Computed values

GGA-PBEsol predicts that the band of the O-H stretch of hydrogen-bonded OH bonded to Si (2 modes per cell) at the reacting site before the step Hf-O-H* + SiCl4 → Hf-O-SiCl3* + HCl (earlier: HfCl4 binds at O-H and loses Cl as HCl, then H2O replaces the grafted group's Cl with OH, releasing HCl (three times)) on OH-terminated α-cristobalite SiO2(101) with 4.9 single Si-OH groups per nm² (lateral cell size 1.6 nm²) has a mean length of the stretching bonds of 1.004 Å.